Computed values

Formula; Case; Functional; Arrhenius activation energy of oxygen diffusivity with 2% of oxygen sites unoccupied from MD simulations using a foundation potential [eV]
rhombohedral perovskite CoLaO₃; element: O, temperature: 1200, vacancies: 2; PET-MAD, by classical dynamics; 0.11